First-principles data

With r2SCAN meta-GGA, we obtain for Ti2RhGa (F-43m) an interband ε2 at 0.5 eV of 35, an interband ε2 at 0.75 eV of 6.8, an interband ε2 at 1 eV of 1.9, an interband ε2 at 1.25 eV of 8.2, an interband ε2 at 1.5 eV of 30 and an interband ε2 at 2 eV of 30.